Ni$_3$Fe$_4$Pd$_2$Co$_3$ (No. 150) | WC (remark: doubtful: it includes the strain energy of another functional's geometry) | mixing energy relative to NiFe$_2$Co and NiPd$_2$Co in the P$\bar{6}$m2 structure: -17.79 meV atom⁻¹
NiFePdCo (No. 157) | r2SCAN (remark: doubtful: it includes the strain energy of another functional's geometry) | mixing energy relative to NiFe$_2$Co and NiPd$_2$Co in the P$\bar{6}$m2 structure: -50.19 meV atom⁻¹
Ni$_3$FePd$_5$Co$_3$ (No. 157) | WC (remark: doubtful: it includes the strain energy of another functional's geometry) | mixing energy relative to NiFe$_2$Co and NiPd$_2$Co in the P$\bar{6}$m2 structure: -25.72 meV atom⁻¹